a CdRb2F2Cl2(100) slab [No. 139] (6.9 Å film) was studied in DFT-LDA, where its electron affinity equals 2.6 eV.
A sheet of CaBi2S4 was studied in HSE06 hybrid DFT, where its electron affinity equals 4.7 eV.
A sheet of titanium disulfide [No. 12] (2 layers) was studied in r2SCAN meta-GGA, where its electron affinity equals 5.9 eV.
Within DFT (PBEsol), a neutral Al-on-Na antisite in a sheet of NaAlP2Se6 (40-atom cell) is found to have an electron affinity of 4.2 eV.
A (010) slab of imiterite (HgAg2S2) (11.8 Å film) was studied in mTASK, where its electron affinity equals 3.6 eV.
Within HISS, a potassium tantalate(11-20) slab [No. 148] (10.9 Å film) is found to have an electron affinity of 1.3 eV.
The (11-20) surface of SrCrF6 [R-3m] (10.7 Å film) was studied in HSE06 hybrid DFT (remark: doubtful: this k-mesh is coarse for a metal), where its electron affinity equals 7.5 eV.
Within HSEsol, a SnZn2GeAs4(100) slab [No. 82] (5.7 Å film) is found to have an electron affinity of 4.7 eV.
Within vdW-DF3-opt2, a Ga3In2P5(100) slab [No. 119] (5.9 Å film) is found to have an electron affinity of 5.0 eV.
Within mBEEF, a Bi2SnCd(110) slab [No. 122] (4.7 Å film) is found to have an electron affinity of 4.3 eV.
Within HSE12, a (100) film of potassium manganese fluoride (about 9 Å thick) (remark: not the ground state) is found to have an electron affinity of 1.7 eV.
Within HSE06 hybrid DFT, a CoAgF4(010) slab [No. 65] (7.2 Å film) (remark: not the ground state) is found to have an electron affinity of 6.0 eV.